PBE0 predicts that KMg(CO3)(HCO3)·H2O (space group #4) has a magnetic moment of 0.00 Bohr magnetons per atom. r2SCAN gives SiZr3 (space group #223) a magnetic moment of 0.17 Bohr magnetons per atom. PBE gives BaC2N2O2 (space group #11) a magnetic moment of 0.00 Bohr magnetons per atom. r2SCAN+rVV10 gives Cl6WXe2 (space group #225) a magnetic moment of 0.00 Bohr magnetons per atom.